At the GGA-PBEsol level, the Rh_Au× defect in Au2 Rh1 Y1 (P4/mmm) (32-atom supercell, referenced to the pure elements) shows an E_f of -0.1 eV. At the rev-vdW-DF2 level, the C_i× defect in Ir1 Rh2 V1 (P4/mmm) (32-atom supercell, referenced to the pure elements) (remark: doubtful: it includes the strain energy of another functional's geometry) shows an E_f of 1.4 eV. According to PET-OMAD-S (machine-learned potential), a neutral Cu interstitial in CaAgBi (Cmc21) (24-atom cell, from the pure elements) has an E_f of 1.0 eV. According to r2SCAN meta-GGA, the Vac_La× defect (13-fold site) in La3 O1 Zn1 (Imma) (30-atom supercell, referenced to the pure elements) (remark: doubtful: a label or description may not fit the structure that was computed) has an E_f of 1.2 eV.